First-principles data

compound; space group; observed; theory; remark; result
Ca2Bi; I4/mmm; -; PBE; doubtful; "single-crystal elastic constant C44 21.17 GPa; Hill-averaged Poisson ratio 0.205; longitudinal wave velocity of the polycrystalline aggregate 3.609 km s⁻¹; transverse acoustic velocity v_T in polycrystalline form 2.198 km s⁻¹; Debye temperature (elastic) 224.0 K"
WMo2CrN4; P-3m1; -; SevenNet-0 (machine-learned potential); -; "single-crystal elastic constant C44 56.98 GPa; Hill-averaged Poisson ratio 0.377; longitudinal wave velocity of the polycrystalline aggregate 6.468 km s⁻¹; transverse acoustic velocity v_T in polycrystalline form 2.876 km s⁻¹; Debye temperature (elastic) 450.2 K"
B2NP; R3m; -; PET-OMat-S (machine-learned potential); -; single-crystal elastic constant C44 184.2 GPa
ZnSiN2; P-6m2; -; LDA; -; single-crystal elastic constant C44 6.39 GPa
InGa7Se7S; P3m1; -; PET-OMAD-S+D3(BJ) (machine-learned potential); -; "single-crystal elastic constant C44 12.35 GPa; Hill-averaged Poisson ratio 0.265"
Ga3AlSb4; P3m1; -; PET-OMAD-S+D3(BJ) (machine-learned potential); -; "single-crystal elastic constant C44 22.59 GPa; Hill-averaged Poisson ratio 0.287; empirically estimated Vickers hardness 4.026 GPa; longitudinal wave velocity of the polycrystalline aggregate 4.054 km s⁻¹; transverse acoustic velocity v_T in polycrystalline form 2.216 km s⁻¹; Debye temperature (elastic) 243.3 K"
Pb4S2SeTe; P3m1; -; PET-OMat-S (machine-learned potential); -; "single-crystal elastic constant C44 8.29 GPa; Hill-averaged Poisson ratio 0.397; longitudinal wave velocity of the polycrystalline aggregate 2.537 km s⁻¹; transverse acoustic velocity v_T in polycrystalline form 1.047 km s⁻¹; Debye temperature (elastic) 105.3 K"
NaGa2; I4/mmm; -; MACE-MPA-0 (machine-learned potential); doubtful: it relaxed to a cell whose proportions differ from the given one's by over 8%; "single-crystal elastic constant C44 14.62 GPa; Hill-averaged Poisson ratio 0.339; longitudinal wave velocity of the polycrystalline aggregate 3.026 km s⁻¹; transverse acoustic velocity v_T in polycrystalline form 1.495 km s⁻¹; Debye temperature (elastic) 181.2 K"
RuIrAgCu; P3m1; -; MACE-MPA-0 (machine-learned potential); -; "single-crystal elastic constant C44 37.86 GPa; Hill-averaged Poisson ratio 0.332; longitudinal wave velocity of the polycrystalline aggregate 4.382 km s⁻¹; transverse acoustic velocity v_T in polycrystalline form 2.197 km s⁻¹; Debye temperature (elastic) 300.5 K"
Zr8Al2C3N3; P-3m1; -; MACE-MPA-0 (machine-learned potential); -; single-crystal elastic constant C44 110.0 GPa
CaF2-type cobalt disilicide; -; C44 84 GPa (single crystal, 298 K, ultrasonic), Debye temperature 520 K (calorimetric, low-temperature specific heat); optB88-vdW; -; "single-crystal elastic constant C44 78.56 GPa; Hill-averaged Poisson ratio 0.328; longitudinal wave velocity of the polycrystalline aggregate 7.057 km s⁻¹; transverse acoustic velocity v_T in polycrystalline form 3.574 km s⁻¹; Debye temperature (elastic) 505.9 K"
Ga3AlAs3Sb; P3m1; -; PBEsol; -; "single-crystal elastic constant C44 28.86 GPa; Hill-averaged Poisson ratio 0.274; empirically estimated Vickers hardness 5.015 GPa; longitudinal wave velocity of the polycrystalline aggregate 4.632 km s⁻¹; transverse acoustic velocity v_T in polycrystalline form 2.584 km s⁻¹; Debye temperature (elastic) 295.7 K"